Computed values

Task: estimate the HSE06 result for AlBiNaO6Os in R3.
Answer: formation energy -1.6 eV/atom

Task: estimate the HSE06 result for O5Sc2Sr2 in C2/m.
Answer: computed least direct gap 5.29 eV

Q: What does r²SCAN give for Hf2Ni9Ti in R-3m?
A: The magnetic moment is 0.0 μB/atom.

Q: What does r²SCAN give for the (112) surface of Sc2Mn3Co in Cmcm?
A: The work function is 3.4 eV.

Task: estimate the r²SCAN result for PbPdSe(2 1 1) surface in P213.
Answer: surface energy 0.6 J/m2

Q: What does r2SCAN+U+rVV10 give for NiCoSnO5 in P-1?
A: The largest atomic moment is 1.10 μB, the magnetisation is 0.00 T and the lead of parallel spins over the best other order is -7 meV per magnetic atom.

Q: What does r²SCAN give for CoFe6Rh2 in I4/mmm?
A: The largest atomic moment is 3.15 μB, the magnetisation is 2.24 T, the size of the spin polarisation at Fermi level is 49 % and the lead of parallel spins over the best other order is 83 meV per magnetic atom.

Task: estimate the PET-MAD, harmonic, on a structure that the potential relaxed and DFT didn't result for HfSn3 in Cmmm.
Answer: lowest optical phonon at Γ (negative if imaginary) by a learned potential 28 cm⁻¹, highest phonon at Γ without the LO shift by a learned potential 185 cm⁻¹, lowest phonon among the waves that double the cell (negative if imaginary) by a learned potential 15 cm⁻¹, most imaginary phonon (negative, or 0 if there is none) by a learned potential 0 cm⁻¹, top of the phonon spectrum by a learned potential 185 cm⁻¹ and mean phonon frequency by a learned potential 110 cm⁻¹

Q: What does r²SCAN give for B4Fe3Mn in Pm?
A: The formation energy is -0.3 eV/atom.

Q: What does r²SCAN give for CuHg2Pd2Pt in P3m1?
A: The density is 14.89 g/cm³, the energy above competing phases is 93 meV/atom, the cohesive energy is 3.24 eV/atom and the states at Fermi level is 0.39 per eV per atom.

Task: estimate the HSE06 result for AlBeCuN4W in I-4.
Answer: computed least direct gap 3.06 eV

Task: estimate the r²SCAN result for Sr3MnGe4As2 in P-3m1.
Answer: magnetic moment 0.0 μB/atom

Q: What does r²SCAN give for InNSc in P4/nmm?
A: The volume is 16 Å³/atom.

Task: estimate the r²SCAN result for Re3W(2 1 0) surface in P42/mmc.
Answer: work function 4.8 eV

Task: estimate the r²SCAN result for C6Co3ThY5 in Imm2.
Answer: largest atomic moment 1.80 μB, magnetisation 0.00 T, size of the spin polarisation at Fermi level 0.00 % and lead of parallel spins over the best other order -30 meV per magnetic atom

Q: What does r²SCAN give for NTa4 in P2/m?
A: The formation energy is -0.6 eV/atom.

Q: What does r²SCAN give for γ-CuI?
A: The density is 5.80 g/cm³, the energy above competing phases is 21 meV/atom and the cohesive energy is 2.77 eV/atom.
As measured, it has a density of 5.68 g/cm³ (marshite, cubic, specific gravity) and a cohesive energy of 2.66 eV per atom (heats of formation).

Q: What does r²SCAN give for Fe2Be15B2 in R-3m?
A: The bulk modulus is 160 GPa.

Q: What does r2SCAN+rVV10 give for BiNbO3 in P-1?
A: The density is 7.30 g/cm³, the energy above competing phases is 43 meV/atom, the cohesive energy is 5.84 eV/atom and the states at Fermi level is 0.03 per eV per atom.

Task: estimate the r²SCAN result for Fe4Mo3Si4 in Immm.
Answer: magnetic moment 0.0 μB/atom

Task: estimate the G₀W₀@r2SCAN (with r2SCAN's spin-orbit coupling added) result for BiAlO3 in Pna21.
Answer: computed least direct gap by G0W0 with spin-orbit coupling 4.84 eV and computed excess of the least direct gap over the band gap by G0W0 with spin-orbit coupling 0.00 eV

Q: What does HSE06 give for Mg3MnN4Sc in Cm?
A: The computed least direct gap is 2.17 eV and the density is 3.39 g/cm³.

Task: estimate the r²SCAN result for BeP2Zn in Cmcm.
Answer: bulk modulus 86 GPa

Task: estimate the r2SCAN+rVV10 result for MoNSn in P4/nmm.
Answer: density 8.16 g/cm³, energy above competing phases 374 meV/atom, cohesive energy 4.79 eV/atom and states at Fermi level 0.61 per eV per atom

Task: estimate the r²SCAN result for Nb4Si in R-3c (no spin).
Answer: density 7.86 g/cm³, cohesive energy 6.43 eV/atom and states at Fermi level 0.834 per eV per atom
When Nb4Si (phase not stated) is measured, the density is 8.01 g/cm³ (pycnometric).

Q: What does PBEsol give for Fe2ScTi in Cmcm?
A: The shear modulus is 74 GPa and the Young's modulus is 193 GPa.

Q: What does r2SCAN+U give for NaO8V4 in I-4 (element: Na)?
A: The mean binding energy of the Na is 2.84 eV, the mean voltage for removing all the Na is 2.84 V, the swelling with the Na, against the emptied crystal is -0.4 %, the energy above rivals with all the Na removed is 54 meV per atom and the largest strain on taking out all its Na is 0.3 %.

Q: What does PBEsol give for Al2MnO2Ru3Zr6 in R-3m (remark: the magnetic order is undecided)?
A: The magnetic moment is 0.1 μB/atom.

Q: What does HSE06+D3 give for ClN2S3 in Pbca?
A: The formation energy is 0.3 eV/atom.

Task: estimate the r²SCAN result for Al6O18Sr7Zr(02-21) surface in R-3 (remark: may be polar).
Answer: surface energy 1.2 J/m2

Task: estimate the r2SCAN+rVV10 result for BiCrMg2 in Cmcm.
Answer: density 5.98 g/cm³, energy above competing phases 73 meV/atom, cohesive energy 2.60 eV/atom and states at Fermi level 0.23 per eV per atom

Q: What does r2SCAN+rVV10 give for rhombohedral Bi2Te3?
A: The density is 7.59 g/cm³ and the cohesive energy is 2.79 eV/atom.
Experiment gives Bi2Te3 (R-3m) a density of 7.8587 g/cm³ and a cohesive energy of 2.34 eV per atom (heats of formation).